Simulation summary

Task: estimate the PBEsol result for MoTiV2Si4 (Pmm2, #25).
Answer: unit-cell parameter a 2.897 angstrom, b lattice parameter 7.849 angstrom, cell parameter along the c axis 4.808 angstrom, calculated density 5.438 g/cm3 and mean nearest-neighbour distance 2.541 angstrom

Q: What does r2SCAN give for Mg2SSe (P-4m2) (+1.2% uniaxial strain along [001])?
A: The mean strain normal to the load axis is -0.481 %.

Task: estimate the HLE16 result for Al6InP6As (R3m, #160).
Answer: electron band mass 0.46 mₑ

Q: What does WC give for SnPd2Rh (P4/mmm, #123)?
A: The DOS within ~0.2 eV of E_F is 1.002 states/eV per atom and the mean Fermi speed is 2.789 10⁵ m/s.

Q: What does PBEsol give for LiNa2O3 (Cm, #8)?
A: The direction-averaged optical dielectric constant is 2.630 and the zero-frequency electronic refractive index (directional average) is 1.622.

Q: What does HSE06 give for perovskite InLaO3 (ε_[100] = -0.75%, uniaxial)?
A: The computed smallest valence-to-conduction band gap at the same k-point is 4.354 eV, the strain energy E_s is 0.409 meV/atom and the σ (uniaxial, tension positive) is -1.245 GPa.

Task: estimate the HSE06 result for ordered Mg0.25Cd0.75S (C2/m, #12) (in the unit cell of MgCd3Se4).
Answer: computed smallest valence-to-conduction band gap at the same k-point 1.970 eV

Q: What does PBEsol give for SiAs (I4mm, #107) (in the unit cell of GeAs)?
A: The DOS within ~0.2 eV of E_F is 0.231 states/eV per atom, the mean Fermi speed is 13.93 10⁵ m/s, the free-carrier plasma energy averaged over all directions is 7.654 eV, the basal-plane Drude plasma energy ħω_p is 9.111 eV, the free-carrier plasma energy in the c direction is 3.115 eV and the ρ_0λ averaged over transport directions is 11.65 10⁻¹⁶ Ω m².

Q: What does r2SCAN give for ordered Mg0.5Hg0.5Te0.75Se0.25 (Fmm2, #42)?
A: The electron band mass is 0.10 mₑ.

Q: What does HLE16 give for HgSrKAs (F-43m, #216)?
A: The electron band mass is 0.28 mₑ.

Q: What does HSE06 give for YKFr2Br6 (Fm-3m, #225)?
A: The computed bandgap is 5.3 eV.

Task: estimate the rev-vdW-DF2 result for Zn3Ni3Ge (R-3m, #166).
Answer: ΔH_f -0.2 eV/atom

Task: estimate the SCAN+rVV10 result for Be4TeO3 (P-43m, #215) (remark: doubtful: the cell and its end members may not have kept one structure).
Answer: enthalpy of mixing ΔH_mix from the F-43m end members BeTe and BeO 803.2 meV/atom

Task: estimate the PBEsol result for SnZnCdSe4 (I-4, #82) (+2% (001) biaxial strain).
Answer: mean atomic volume 27 Å^3/atom

Q: What does vdW-DF-cx give for Al2AsSb (P-4m2)?
A: The computed bandgap is 0.7 eV.

Task: estimate the PET-OMAD-S (machine-learned potential) result for ZnTi5 (P4/mmm, #123) (remark: doubtful: it relaxed to a cell whose proportions differ from the given one's by over 8%).
Answer: c44 60.82 GPa, Hill-averaged Poisson ratio 0.356, polycrystalline P-wave velocity 5.208 km s⁻¹, transverse acoustic velocity v_T in polycrystalline form 2.464 km s⁻¹ and Θ_D (elastic) 327.3 K